one silver atom incorporated on the aluminum sublattice of CoAl at 2.1 Å below the Al/Co-terminated (110) face
functional: r2SCAN+rVV10 on rescaled rev-vdW-DF2 geometries
remark: the same calculation in rev-vdW-DF2 missed its lab check on pure metals; the slab may have a lower magnetic state
substitution energy (Ag taken from solid Ag, Al returned to solid Al): 3.41 eV
segregation energy (from the like site 4.1 Å deep, negative if this site is favored): 0.11 eV

AgLuSi (space group P-62m), at the r2SCAN equilibrium geometry
functional: r2SCAN + Boltzmann transport with a constant relaxation time
remark: this method missed its lab check on Hall coefficients for a constant mean free path; so anisotropic that a polycrystal's value can lie far from the mean
ordinary weak-field Hall coefficient at 295 K (negative if electron-like) (field along a): -43.5 ×10⁻¹⁰ m³/C
ordinary weak-field Hall coefficient at 295 K (negative if electron-like) (field along c): 62.4 ×10⁻¹⁰ m³/C
ordinary weak-field Hall coefficient at 295 K (negative if electron-like) (averaged over directions): -8.19 ×10⁻¹⁰ m³/C

gaseous In(SiCl3)Cl2, name: dichloro(trichlorosilyl)indium
functional: ωB97X-D3(BJ)
zero-point energy: 0.234 eV
lowest harmonic wavenumber: 10 cm-1
highest harmonic wavenumber: 615 cm-1

loss of the CF3C(O)CC(CF3)O ligand from Rh(CF3C(O)CC(CF3)O)* to the Rh(211) surface, leaving Rh*
functional: optB88-vdW//rev-vdW-DF2
remark: this method puts whole depositions too far uphill
reaction energy (each species adsorbed separately): 0.38 eV

hydroxylated (-111) face of monoclinic-phase HfO2 bearing 2.3 terminal and 2.3 bridging OH groups per square nanometer, surface Hf atom (bonded to 6 O, and to O of the adsorbate; 1.5 Å below the adsorbate-free surface's top heavy atom) beside intact adsorbed Hf(MeCp)2Me(OMe), surface coverage 0.76 nm⁻²
functional: r2SCAN ΔSCF on r2SCAN+rVV10 geometries
remark: its lab check passed, but had no case like this; its calibration, in a metal, may not carry over; less sure for a transition metal in a compound
core-level Hf 4f7/2 binding energy (from the vacuum level of the adsorbate-free surface, calibrated to one measured line): 21.42 eV

the reaction Ti(CH3C(CH2)CH3)CpCl2* → TiCpCl2* + CH3C(CH2)CH3* on Al-terminated γ-TiAl(110)
functional: harmonic transition-state theory on r2SCAN+rVV10//rev-vdW-DF2
remark: the same calculation in rev-vdW-DF2 missed its lab check on barriers; the energy of spin polarization is rev-vdW-DF2's; may be too high, as its change with spin is borrowed; no saddle, as the path falls straight to the products; the slab's lower magnetic state isn't used
log10 of the forward rate constant in s⁻¹ (200 °C): 10.4
log10 of the forward rate constant in s⁻¹ (300 °C): 10.9
log10 of the forward rate constant in s⁻¹ (400 °C): 11.3
log10 of the backward rate constant in s⁻¹ (300 °C, per site at unit coverages): 0.4

overlayer of CH on Si-terminated Mo3Si(110), slab area 1.35 × 10⁻¹⁴ cm² per cell
functional: rev-vdW-DF2
work function (0.7 per nm²): 4.66 eV
mean Bader charge per adsorbate (0.7 per nm²): -1.19 e
work function (3.0 per nm²): 4.53 eV
mean Bader charge per adsorbate (3.0 per nm²): -1.20 e
work function (5.9 per nm²): 4.33 eV
mean Bader charge per adsorbate (5.9 per nm²): -1.29 e

gas-phase dissociation SiMe3(CH2tBu) → SiMe3 + CH2tBu
functional: r2SCAN-D4//ωB97X-D3(BJ)
remark: not checked against measurements
bond dissociation energy at 0 K: 3.41 eV

clean Ir(111) surface, O atom (bonded to C; O-C 1.14 Å; one of 3 alike) of intact adsorbed Mo(CO)6, surface coverage 0.98 nm⁻²
functional: r2SCAN ΔSCF on r2SCAN+rVV10 geometries
remark: not checked against measurements; at best metastable, as a reacted form is lower; a charge-transfer final state, so the main line may lie higher
core-level O 1s binding-energy shift (relative to O bonded to C in gaseous hexacarbonylmolybdenum, after adding the adsorbate-free surface's work function): -2.04 eV
final-state (screening) part of the O 1s shift (relative to O bonded to C in gaseous hexacarbonylmolybdenum, after adding the adsorbate-free surface's work function): -2.08 eV

a free-standing (001) film of 6 cation layers cut from polar orthorhombic (Pca21) ZrO2, polar axis c, with 3 H2O taken up on each face and 1 × (H⁺ taken off on the positive face and H⁺ added on the negative face) per 27 Å² cell
functional: HSE06 on r2SCAN+rVV10 geometries
remark: not checked against measurements
surface energy (mean of both faces, relative to the crystal and free H2O at 0 K): -0.37 J/m2
energy relative to the bulk monoclinic (P21/c) phase and free H2O at 0 K: -40.7 meV per cation
energy of the crystal that it was cut from relative to the bulk monoclinic (P21/c) phase: 62.7 meV per cation

aqueous reaction SiF3-NH2 + F⁻ (Si–N cleavage, SiN_x cluster model), associative pathway, 3 additional explicit waters, etchant concentration 1 mol/L
functional: LC-ωPBE-D3(BJ)/SMD//B3LYP-D4
remark: this method missed its lab check; in ωB97M-V/SMD it lies below a neighboring minimum, so is no barrier from that side
Gibbs energy of the third transition state relative to the separated reactants (2 H transfers, 25 °C): 11.0 kJ/mol

adsorbed MoF6 on the Si0.5Ge0.5(100)-2×1 surface with singly H-terminated dimers (one H per dimer atom), adsorbed without dissociation, 0.82/nm²
functional: r2SCAN+rVV10
remark: the gap nearly closes, so it's sensitive to the cell and method; one random arrangement of the alloy; at best metastable, as a reacted form is lower in r2SCAN+rVV10
shortest nonbonded distance from adsorbate F to surface Ge: 3.10 Å
largest change in Mo-F bond length on adsorption: 0.060 Å

HCN* on W(110)
functional: optB88-vdW//rev-vdW-DF2
remark: the same calculation in rev-vdW-DF2 missed its lab check on binding energies
harmonic free energy of adsorption at 10 Pa (200 °C): -2.18 eV
harmonic free energy of adsorption at 10 Pa (300 °C): -1.92 eV
harmonic free energy of adsorption at 10 Pa (400 °C): -1.66 eV

reaction AlH(iPr-amd)* → Al(iPr-amd)* + H* on Cu(111), iPr-amd: N,N'-diisopropylacetamidinate
functional: harmonic transition-state theory on rev-vdW-DF2
remark: this method missed its lab check on barriers
log10 of the forward rate constant in s⁻¹ (200 °C): 12.8
log10 of the forward rate constant in s⁻¹ (300 °C): 12.9
log10 of the forward rate constant in s⁻¹ (400 °C): 13.0
log10 of the backward rate constant in s⁻¹ (300 °C, per site at unit coverages): 11.7

the gas-phase dissociation FeCl → Fe + Cl
functional: r2SCAN-D4//ωB97X-D3(BJ)
remark: not checked against measurements; a ground state's spin is unsure
bond dissociation energy at 0 K: 3.89 eV

CuAl (space group C2/m), Co on Al's site, the 2d Al site, cell with β = 125°
functional: PBEsol + defect scattering theory
remark: not checked against measurements; it's magnetic in only some functionals
residual resistivity in the dilute limit (averaged over directions): 14.6 μΩ cm per at.%

copper dialuminide (space group I4/mcm), Al interstitial (Al_i), with one copper atom dislodged from its original site
functional: r2SCAN + defect scattering theory
remark: not checked against measurements; less reliable, as a host atom has left its site
residual resistivity in the dilute limit (averaged over directions): 5.47 μΩ cm per at.%
residual resistivity in the dilute limit (along a): 5.99 μΩ cm per at.%
residual resistivity in the dilute limit (along c): 4.43 μΩ cm per at.%

cyclo[C(C(C)(CH2))CCHC(CH2)CHCH]_ad + O_ad → cyclo[C(C(C)(CH2))CCC(CH2)CHCH]_ad + OH_ad on the (10-15) surface of Ru
functional: rev-vdW-DF2
C-H distance in the transition state (breaking bond): 1.51 Å
H-O distance in the transition state (forming bond): 1.31 Å
magnitude of the transition state's imaginary frequency (rigid slab): 1656 cm-1
net Bader charge on the adsorbate in the transition state: -2.24 e
zero-point correction to the forward barrier: -0.15 eV

electron-impact ion-pair formation from gas-phase RuOF giving RuO⁺ and F⁻
functional: CCSD(T)//ωB97X-D3(BJ)
remark: not checked against measurements; some of this molecule's thresholds have a large triples correction; a ground state's spin is unsure; spin-contaminated
thermochemical threshold energy at 0 K: 10.02 eV

Ni(Me-amd) adsorbed on Si-terminated NiSi2(111), Me-amd: N,N'-dimethylacetamidinate
functional: rev-vdW-DF2
shortest bond from adsorbate Ni to surface Si: 2.22 Å
shortest bond from adsorbate Ni to surface Ni: 2.58 Å
shortest bond from adsorbate N to surface Si: 1.83 Å
longest C-N bond length within the adsorbate: 1.46 Å
C-C bond length within the adsorbate: 1.50 Å
Ni-N bond length within the adsorbate: 1.92 Å

isolated V⁰–Mn⁰ atom pair, lowest potential curve found, separated-atom asymptote set to zero
functional: scalar-relativistic Hartree-Fock
remark: not checked against measurements
interaction energy (0.5 Å apart): 1055.6 eV
interaction energy (0.6 Å apart): 534.7 eV
interaction energy (0.7 Å apart): 282.6 eV
interaction energy (0.8 Å apart): 158.7 eV
interaction energy (0.9 Å apart): 94.41 eV
interaction energy (1 Å apart): 58.61 eV

gas-phase reaction SiBr3N(CH3)2 → CH3NCH2 + SiHBr3
functional: transition-state theory on PBE0-D3(BJ) with Lindemann falloff
remark: the same calculation in ωB97M-V missed its lab check on main-group rates
log10 of the rate constant in s⁻¹ (300 °C, in 100 Pa of N2): -14.2

amorphous AlF3, reaction Al(Me2amd)* + F* + H(Me2amd)(g) → Al(Me2amd)2* + HF(g) (Me2amd = N,N'-dimethylacetamidinate) at a top Al atom (originally bonded to 5 F), periodic surface cell, 1.39 nm² in area
functional: rev-vdW-DF2//r2SCAN+rVV10
remark: not checked against measurements; one site of one small amorphous model
reaction energy of the ligand's uptake: 0.01 eV

electron-induced heterolytic dissociation Ir(SiH3)(CO)3 → Ir(SiH3)(CO)2⁻ + CO⁺ in the gas phase
functional: ωB97M-V//ωB97X-D3(BJ)
remark: not checked against measurements
thermochemical threshold energy at 0 K: 14.12 eV